{"formula": "barium scandium bismuth oxide Ba2ScBiO6", "sg": "No. 148", "xc": "hybrid DFT (HSE06)", "remark": "doubtful: the cell is unstable against strain in DFT", "c44 [GPa]": 89.16, "Hill-averaged Poisson ratio": 0.238, "polycrystalline longitudinal sound velocity [km s⁻¹]": 6.021, "S-wave velocity of the polycrystalline material [km s⁻¹]": 3.531, "θD^el [K]": 477.1}
{"formula": "ZnAlPSe", "sg": "R3m", "xc": "PET-OMat-S (machine-learned potential)", "c44 [GPa]": 33.29, "Hill-averaged Poisson ratio": 0.267, "polycrystalline longitudinal sound velocity [km s⁻¹]": 5.570, "S-wave velocity of the polycrystalline material [km s⁻¹]": 3.140, "θD^el [K]": 370.9}
{"formula": "PtCu4 intermetallic", "sg": "No. 87", "xc": "EAM (force field)", "c44 [GPa]": 85.26, "Hill-averaged Poisson ratio": 0.339, "polycrystalline longitudinal sound velocity [km s⁻¹]": 4.240, "S-wave velocity of the polycrystalline material [km s⁻¹]": 2.094, "θD^el [K]": 308.0}
{"formula": "Ni8Ga", "sg": "I4/mmm", "xc": "PET-OMat-S (machine-learned potential)", "c44 [GPa]": 114.5, "Hill-averaged Poisson ratio": 0.318, "polycrystalline longitudinal sound velocity [km s⁻¹]": 5.789, "S-wave velocity of the polycrystalline material [km s⁻¹]": 2.989, "θD^el [K]": 447.5}